DFT results

[r2SCAN + T-matrix and Boltzmann transport] zinc-blende SiC, substitutional Ti impurity at the C site (Ti_C), BTE-RTA, T = 300 K, n_def = 1 × 10^20 cm^-3, charge q = +2, Ti relaxed into a vacancy–Ti_i-like complex, phonon–electron scattering omitted (remark: this method missed its lab check on dopants that give free carriers; the defect's scattering is probably a little low; may not be converged in the phonon mesh): phonon frequency (below which 50% of the heat is carried) = 1.9 THz, phonon mean free path (below which 50% of the heat is carried) = 4300 nm
[transition-state theory on rev-vdW-DF2//r2SCAN+rVV10] bare (100) face of TiN, aniline adsorbed, cell footprint 1.16 nm², gas pressure set to 10 Pa (remark: not checked against measurements): log10 of the equilibrium fractional coverage by the intact molecule, ignoring reactions (250 °C) = -3.1
[PBEsol ΔSCF on r2SCAN+rVV10 geometries] pristine copper (111) substrate, C atom (bonded to H and 2 C; one of 4 alike) of intact adsorbed benzotriazole, adsorption density 1.14 nm⁻² (remark: its lab check passed, but had no case like this): core-level C 1s binding energy (from the Fermi level, calibrated to one measured line) = 284.55 eV
[r²SCAN] α-quartz SiO2 (P3221), vacancy of O next to a vacancy of Si, net spin 0 μB at charge +2 and 1 μB at charge +1, in a metastable form at charge +1 (remark: one charge is never the lowest (negative U); an unsure charge correction; such values missed their lab check): relaxation energy (charge +2, from the geometry of charge +1) = 1.85 eV, Huang Rhys factor (charge +2, from the geometry of charge +1) = 50, effective phonon energy (charge +2, along the +2/+1 configuration coordinate) = 32 meV, relaxation energy (charge +1, from the geometry of charge +2) = 2.54 eV, Huang Rhys factor (charge +1, from the geometry of charge +2) = 50, effective phonon energy (charge +1, along the +2/+1 configuration coordinate) = 47 meV
[optB88-vdW//rev-vdW-DF2] CH3NH2* → CH3* + NH2* step on ruthenium/silicon-terminated CsCl-type RuSi(110) (remark: not checked against measurements): reaction energy (each species adsorbed separately) = 0.39 eV
[r2SCAN+rVV10] stack of 5 WSe2 monolayers arranged as AbA BcB AbA BaB AbA, site order: bottom to top, uppercase = anion (remark: not checked against measurements): valence band maximum relative to the vacuum above (at Γ) = -5.052 eV, share of the valence band maximum on layer 1 from the bottom = 8 %, share of the valence band maximum on layer 2 from the bottom = 35 %, share of the valence band maximum on layer 3 from the bottom = 36 %, share of the valence band maximum on layer 4 from the bottom = 18 %, share of the valence band maximum on layer 5 from the bottom = 3 %
[rev-vdW-DF2] SiH(CH3)3(ads) on Co(0001) (remark: some starts fell apart, so it may be short-lived): zero-point energy change on adsorption = -0.02 eV, net Bader charge on the adsorbate = -0.04 e, work function change on adsorption (one adsorbate per 0.85 nm²) = -0.15 eV, highest harmonic wavenumber of the adsorbate = 3014 cm-1
[scalar-relativistic LDA] an isolated pair of neutral Tc and Bi atoms, lowest electronic state found, spin-unrestricted (remark: unlike r2SCAN's): net number of unpaired spins (0.5 Å apart) = 2, net number of unpaired spins (1 Å apart) = 0.00, net number of unpaired spins (1.1 Å apart) = 0.00, net number of unpaired spins (1.2 Å apart) = 0.00, net number of unpaired spins (1.5 Å apart) = 0.00, net number of unpaired spins (2.2 Å apart) = 2
[rev-vdW-DF2] the reaction CH3C(C)CH3* → CH3C(C)CH2* + H* on Ir(111) (remark: this method missed its lab check): activation barrier from the adsorbed reactant = 0.75 eV
[r²SCAN] fcc Al Σ7 (321)[-111] symmetrical tilt boundary containing Bi, 1.19 nm² per solute atom (remark: only its sign was checked against measurements): Rice-Wang change in the work of separation per solute atom (negative if embrittling) (solute left where the cleavage finds it) = -0.84 eV, change in the work of separation per area (solute left where the cleavage finds it) = -0.11 J/m²
[r2SCAN+rVV10 with PBEsol's Born charges and ε∞] perovskite polymorph of SrHfO3, single-domain Pnma phase at 0 K, lattice fixed at its stress-free parameters, a ≤ b ≤ c in pseudocubic notation: lowest principal static permittivity = 25.2, middle principal static permittivity = 28.1, highest principal static permittivity = 29.1
[r²SCAN] chlorine at a Σ7 (321)[-111] symmetrical tilt grain boundary in body-centered cubic molybdenum, areal solute density 1.08 atoms/nm² (remark: this method missed its lab check): segregation energy from its most stable site in bulk Mo (negative if bound) (most stable site) = -2.21 eV
[LDA on r2SCAN+rVV10 geometries] unsupported 8-cation-layer Hf0.5Zr0.5O2 (112) slab cleaved from the tetragonal P42/nmc phase, orientation given in the axes of a 3.6 × 3.6 × 5.2 Å cell, Hf planes alternating with Zr planes, 3 H2O per surface, in-plane cell area 37 Å² (remark: not checked against measurements; it may have no barrier to the lower form; only metastable): energy relative to the bulk monoclinic (P21/c) phase and free H2O at 0 K = -61.9 meV per cation
[HSE] AlN (wurtzite), Be content 8.33% and Hf content 8.33% of cation sites, stress-free, Al40Be4Hf4N48 SQS supercell, one configuration (remark: not checked against measurements): lattice constant a = 3.135 Å, lattice constant c = 4.939 Å
[CCSD(T) with measured sublimation enthalpies and rev-vdW-DF2's formation energy of the solid] reaction TaCp(CO)4(g) + 3 Al(C2H5)3(g) → Al3Ta(s) + CpH(g) + 9 C2H4(g) + 4 CO(g) + 4 H2(g): reaction enthalpy at 298 K = 7.97 eV
[r2SCAN+rVV10] unsupported (111) nanosheet comprising 5 cationic layers of m-HfO2 (P21/c), 5 H2O(ads) per side per cell, cell area 49 Å² (remark: not checked against measurements; some molecules are loosely bound and turn easily; sensitive to the arrangement of H; the k-mesh can miss a band edge): electron affinity (from the bulk band edge, mean of both faces) = 0.80 eV